{"compound": "pristine (100) surface of TiN", "system": "MoO2Cl2 adsorbed on a full inhibitor layer of 2,2,6,6-tetramethyl-3,5-heptanedione (enol) (bound by Hthd → C11H19O2* + ½ H2; 1.7 per nm²), 1.78 nm² of surface per supercell", "method": "r2SCAN+rVV10", "remark": "it binds more strongly between the inhibitors; its electronic state is in doubt; the adsorbed precursor is ionized, so this holds only at about one per cell", "nearest-neighbour distance from the molecule's Cl to surface Ti [Å]": 3.11, "precursor Mo height above the top non-hydrogen atom of the undisturbed layer [Å]": -0.2, "Q_Bader(adsorbate) [e]": -0.89}